Calculated properties

a collision-limit estimate on ωB97M(2)//PBE0-D3(BJ) predicts that the gas-phase reaction AlCl2(OSiH3) → AlCl(OSiH3) + Cl (remark: not checked against measurements) has a log10 of an upper bound on the high-pressure rate constant in s⁻¹ (200 °C) of -36.0, a log10 of an upper bound on the high-pressure rate constant in s⁻¹ (300 °C) of -26.7 and a log10 of an upper bound on the high-pressure rate constant in s⁻¹ (400 °C) of -20.1.

DFT-r2SCAN gives an O atom (bonded to 4 Zn; 3.74 Å from the defect) at an O vacancy (charge +2; the missing O was bonded to 2 Ga and 1 Zn; nearest metals Zn at 2.6 Å, Ga at 3.0 Å, Zn at 3.1 Å, Ga at 3.1 Å and In at 3.1 Å) in non-crystalline In–Ga–Zn oxide with [In]:[Ga]:[Zn] = 1:1:4 (remark: not checked against measurements; a learned potential made the glass; includes a lasting rearrangement of the glass; without the cell's charged background, about 0.2 eV higher per unit of positive charge; with the core hole its sign may differ) an initial-state O 1s binding-energy shift (relative to its element's mean in the defect-free film) of 0.25 eV and an initial-state O 1s binding-energy shift (relative to the same atom without the defect) of -0.02 eV.

PBEsol on rescaled r²SCAN geometries predicts that (111) cleavage through a layer of substitutional As on Si sites in cubic Si (silicon) in Fd-3m (arsenic sheet concentration 1.95/nm², equivalent to 1 in every 4 primitive planar cells, neutral supercell, split at an interlayer distance of 2.36 Å) (remark: not checked against measurements; may depend on the slab's thickness; less certain, as the guest may lift the face's reconstruction) has a change in the relaxed work of separation per As atom (its segregation energy from the crystal to the new surface, negative if it embrittles) of -0.93 eV, a relative change in the relaxed work of separation (from the pure crystal's) of -10.3 % and a relaxed work of separation (both faces together) of 2.54 J/m².

scalar-relativistic LDA predicts that a single gas-phase pair of neutral V and Xe atoms (lowest electronic state found, relative to the separated-atom limit) (remark: not checked against measurements) has an interaction energy (0.7 Å apart) of 640.7 eV, an interaction energy (0.8 Å apart) of 404.7 eV, an interaction energy (0.9 Å apart) of 266.7 eV, an interaction energy (1 Å apart) of 177.2 eV, an interaction energy (1.1 Å apart) of 117.1 eV and an interaction energy (1.2 Å apart) of 78.63 eV.

r²SCAN+rVV10 predicts that the reaction Hf* + 4 F* + 2 PMe3(g) → Hf vacancy + HfF4(PMe3)2(g) at a top Hf atom (originally bonded to 6 F) on HfF4(100) facet (simulation cell with a 1.52 nm² cross-section parallel to the surface) (remark: not checked against measurements) has an overall reaction energy per atom removed of 1.87 eV.

PBEsol + non-self-consistent spin-orbit coupling gives a free-standing 1.81 nm thick (111) film of Pt in Fm-3m (8 atomic layers, 300 K, current along [10-1]) (remark: not checked against measurements) a ballistic conductance per width (Fermi level shifted by -0.2 eV) of 38.9 G₀/nm, a ballistic conductance per width (Fermi level shifted by -0.1 eV) of 38.4 G₀/nm, a ballistic conductance per width (Fermi level shifted by +0.1 eV) of 32.5 G₀/nm and a ballistic conductance per width (Fermi level shifted by +0.2 eV) of 29.1 G₀/nm.

scalar-relativistic r²SCAN predicts that a single gas-phase pair of neutral He and Cs atoms (lowest electronic state found, interaction energy divided by the bare nuclear Coulomb repulsion) (remark: not checked against measurements) has a screening function (0.1 Å apart) of 0.464, a screening function (0.125 Å apart) of 0.402, a screening function (0.15 Å apart) of 0.354, a screening function (0.2 Å apart) of 0.282, a screening function (0.25 Å apart) of 0.225 and a screening function (0.3 Å apart) of 0.181.

DFT-r2SCAN predicts that an O atom (neighbours Zn at 2.01 Å (which has 4 O), Zn at 2.04 Å (4 O), In at 2.12 Å (5 O), In at 2.26 Å (6 O); H at 2.17 Å; 2.17 Å from the defect) at interstitial H (charge 0; as H on metal; nearest metals Zn at 1.8 Å, In at 2.3 Å, In at 2.8 Å, Zn at 3.0 Å and Ga at 3.1 Å) in non-crystalline In–Ga–Zn oxide with [In]:[Ga]:[Zn] = 3:1:2 (remark: a learned potential made the glass; the structure isn't a minimum in HSE06; this form is never the stable one in HSE06) has a net s spin on the atom (in its PAW sphere) of 0.007 electrons and a net p spin on the atom (in its PAW sphere) of 0.146 electrons.

HSE06 on r²SCAN geometries predicts that GaAs (F-43m) with Sn on 6.25% of the Ga sites (1.4×10²¹ cm⁻³) (periodic array of neutral dopants, at the undoped r2SCAN lattice, no spin-orbit coupling) (remark: not checked against measurements) has a shift of the valence band edge on doping (aligned at the host's cores) of -0.055 eV, a spectral weight kept by the valence band edge of 99 %, a share of the valence band edge on Sn of 1.8 %, a shift of the conduction band edge on doping (aligned at the host's cores) of -0.132 eV, a spectral weight kept by the conduction band edge of 97 % and a share of the conduction band edge on Sn of 5.6 %.

r²SCAN+rVV10 predicts that Sc-doped wurtzite AlN (33.3% of cations replaced), dopants in full columns along [0001] (Al32Sc16N48 cell at zero stress, most favorable ferroelectric switching path found without constraints in 48 formula units) (remark: not checked against measurements) has a switching barrier of 76.9 meV per formula unit.

DFT-r2SCAN predicts that NaCl-type ZnO with Sr substituting 16.7% of the cations (zero pressure, one Zn40Sr8O48 SQS) (remark: the same calculation in r2SCAN+rVV10 missed its lab check) has an energy relative to the wurtzite phase of 171.9 meV per formula unit.

rev-vdW-DF2//r²SCAN+rVV10 predicts that the reaction [C4H10O3Si]H* + HfCp(NMe2)3 → [C4H10O3Si]Hf(C5H5)(NMe2)2* + HNMe2 (HfCp(NMe2)3 = (cyclopentadienyl)tris(dimethylamido)hafnium) at a full inhibitor layer of butyltrihydroxysilane (bound by Si(nBu)(OH)3 + OH* → SiC4H11O3* + H2O; 4.2 per nm²), less one molecule per cell, on non-crystalline HfO2 with 6.7 surface OH groups per square nanometer (cell footprint 1.19 nm²) (remark: not checked against measurements; an unconfirmed saddle; one patch of a glass that a learned potential made; the reference layer relaxed to a lower form) has a transition-state energy (relative to the separated reactants) of -0.61 eV and an activation barrier (from the adsorbed state) of 0.17 eV.

ωB97M-V//ωB97X-D3(BJ) gives the gas-phase dissociative electron attachment e⁻ + GeMe2Cl2 → GeMe2Cl + Cl⁻ (remark: not checked against measurements) a thermochemical threshold energy at 0 K of 0.69 eV.

r²SCAN+rVV10 predicts that the reaction Hf-N + H2O → Hf-OH + H-N of one molecule with one Hf-N bond in amorphous Hf2Si2O5N2 (at one 2.08 Å bond picked for a low transition state and for a low product, with the attacked Hf bonded to 3 N and 2 O, and the leaving N to 1 Si and 2 Hf at angles of 97° and 117° to the bond) (remark: not checked against measurements; a learned potential made the glass; other bonds change too; the search is unsure in glasses with a metal) has an energy of the molecule beside the bond before it reacts (relative to the free gas and the empty glass) of -0.87 eV.

LAK on r²SCAN geometries gives a Zn atom (bonded to 4 O; 3.42 Å from the defect) at an O vacancy (charge +2; the missing O was bonded to 2 In and 2 Zn; nearest metals Zn at 2.1 Å, In at 2.1 Å, In at 2.5 Å, Zn at 2.7 Å and Zn at 3.3 Å) in amorphous In-Ga-Zn oxide (In:Ga:Zn = 1:1:2) (remark: such values missed their lab check; a learned potential made the glass) a quadrupole coupling C_Q of ⁶⁷Zn of 28.8 MHz.

ωB97M-V/SMD//B3LYP-D4 with no outer waters gives the aqueous equilibrium [Ga(H2O)6]³⁺ + C6H5O7³⁻ ⇌ [Ga(C6H5O7)(H2O)3] + 3 H2O (ligand, in any protonation state: citrate) (remark: this method missed its lab check; the method's mean absolute error on like measurements is 8.1 log units) a log10 of the binding constant at 25 °C of 36.2 and a standard Gibbs energy of reaction at 25 °C of -206.8 kJ/mol.